Simulation summary

Hf$_{2}$ZrIr$_{6}$Pt$_{3}$ (C2/m, monoclinic) by PBEsol => formation energy from the elements -0.86 eV/atom
Al$_{2}$SbBi (I-42d, tetragonal) by r2SCAN+rVV10 => formation energy from the elements -0.10 eV/atom
stannite-type Cu$_{2}$HgGeS$_{4}$ by PBEsol+D3(BJ) => formation energy from the elements -0.40 eV/atom
CsAgI$_{2}$ (P4/nmm, tetragonal) by r2SCAN+D4 => formation energy from the elements -1.20 eV/atom